Calculated properties

When scheelite-type O₄SiU is calculated with DFT (r2SCAN), the largest local magnetic moment (spin contribution) is 1.986 μ_B. We ran DFT (r2SCAN) on the (100) facet of Cs₂MnO₄Rb in Imm2 (slab thickness = 12.5 Å) and found that its largest local magnetic moment (spin contribution) is 1.555 μ_B. When Fe in Fm3̄m is calculated with DFT (PBEsol) (remark: doubtful), the largest local magnetic moment (spin contribution) is 0.377 μ_B. Experiment gives Fe (γ, Fm-3m) an ordered moment of 0.7 μB (for Fe, neutron diffraction). We ran DFT (PBEsol) on the V_{Cd}× defect in CdF₆Os in R3̄ (32 atoms per supercell) (remark: doubtful: differences from other cells or methods may come from unequal k-meshes, smearings or other settings) and found that its largest local magnetic moment (spin contribution) is 1.365 μ_B. When the (001) facet of As₂Co₂CuO₈ in P1̄ (slab thickness = 6.2 Å) is calculated with hybrid DFT (HSE06), the largest local magnetic moment (spin contribution) is 2.631 μ_B. We ran hybrid DFT (HSE06) on MoO₈SrV₂ in C2/m and found that its largest local magnetic moment (spin contribution) is 1.469 μ_B. We ran r²SCAN+rVV10 on La₂O₆RuSr in R3̄ and found that its largest local magnetic moment (spin contribution) is 1.339 μ_B. We ran DFT (PBEsol) on the (110) surface of FeF2 in C2/m (12.0 Å film) (remark: not the ground state) and found that its largest local magnetic moment (spin contribution) is 3.608 μ_B.